First-principles data

Crystal, System, Theory, Remark, Result
"freestanding HfO2 membrane with (-111) faces and 6 cation layers, derived from the monoclinic P21/c polymorph", "bare, defects per 44 Å²: 2 Gd on Hf and 1 V_O, dopant position: cation layer 2 (surface = 1)", r2SCAN on r2SCAN+rVV10 geometries, the same calculation in r2SCAN+rVV10 missed its lab check; includes a move of the O vacancy to the surface, segregation energy from the film's middle (negative if favorable) -0.485 eV per Gd
an O vacancy near the interface of orthorhombic Hf0.5Zr0.5O2(100) on amorphous Al2O3, "1.3 Å into the amorphous Al2O3 from interface 1, total charge 0, reaction: the O vacancy + H2 → 2 H on its cations", r2SCAN meta-GGA, one path at one site in one model; the H2 is bound to the site; not checked against measurements, energy of the transition state relative to the neutral site alone and H2 in the gas 1.53 eV; energy of the final state relative to the neutral site alone and H2 in the gas -0.64 eV